When Hf5ZrC in #8 is calculated with PET-MAD-S 1.6 (machine-learned potential), the G_H is 65.58 GPa, the Hill Young's modulus E_H is 160.9 GPa, the maximum phonon frequency at Γ (simulation cell) is 538.8 1/cm, the mixing energy relative to Hf6C and Zr6C in the P-31m structure is -1.411 meV/atom, the Poisson's ratio (Voigt–Reuss–Hill average) is 0.227 and the longitudinal wave speed c_L in a polycrystal is 4.005 km s⁻¹.

When Ce2PdZnO6 in R-3 is calculated with GGA-PBEsol, the E_form is -2.18 eV atom⁻¹.

We ran rVV10 on Sc2S2Se in R-3m and found that its bulk elastic modulus is 40 GPa.

When ordered Si0.5Ge0.5 in #51 is calculated with evGW0@PBEsol, the theoretical minimum direct band gap is 1.139 eV.

When ordered GaAs0.5Sb0.5 in #166 is calculated with r²SCAN, the electronic DOS in a window of about ±0.2 eV centered on the Fermi energy is 0.433 states/eV per atom, the mean Fermi speed is 9.741 10⁵ m/s, the G_H is 28.64 GPa, the Hill Young's modulus E_H is 75.63 GPa, the C11 is 110.7 GPa and the C12 is 49.30 GPa.

We ran r²SCAN on Mo4CoP in I422 and found that its bulk resistivity at room temperature is 137.1 uOhm cm.

When BaSWO6 in #143 is calculated with r²SCAN, the volume per atom is 15.7 Å3/atom.

We ran optPBE-vdW on SrZn2Al2 in #123 and found that its E_form is -0.31 eV atom⁻¹.

We ran GGA-PBEsol on ZnAlBiTe in #160 (on the lattice of ZnAlSbTe) and found that its theoretical minimum direct band gap is 0.443 eV.

We ran GGA-PBEsol on NaLiTa2S4 in #164 (remark: without LO-TO splitting) and found that its top zone-centre optical mode is 437 1/cm.

When SrPt2Zn3 in P6/mmm is calculated with HSE, the volume per atom is 18.7 Å3/atom.

When Al2Tl2SSe3 in #156 is calculated with HISS, the theoretical minimum direct band gap is 2.083 eV.